Simulation summary

At the r2SCAN+rVV10 level, an interstitial manganese atom in t-tellurium shows a distance from the Mn atom to its nearest neighbour, Te (charge +2) of 2.74 Å and a distance from the Mn atom to its nearest neighbour, Te (charge +1) of 2.61 Å.